r²SCAN predicts that a (11-20) slab of In5P2AsSb2 in R3m (6.5 Å thick film) has an ionisation energy of 5.11 eV.
PBE+D3(BJ) predicts that a sheet of delta-GaSe in P63mc (2 layers) has an ionisation energy of 5.49 eV. Experimentally, GaSe (phase not stated) has an ionisation energy of 5.4 eV.
HSE06@PBE predicts that the (110) surface of Pb2MgSeTe2 in I4mm (9.4 Å film) has an ionisation energy of 4.76 eV.
HSE gives a sheet of SiAs an ionisation energy of 5.71 eV.